compound, case, method, ZPE correction to the reactant adsorption energy [eV]
slab of Si(111) whose top-layer atoms are each capped with one H, "etch step (*Si)3SiBr + HBr(g) → (*Si)2SiBr2 + *SiH (HBr breaking the Si-Si back bond), periodic slab with a lateral area of 1.15 nm²", r2SCAN+rVV10, 0.03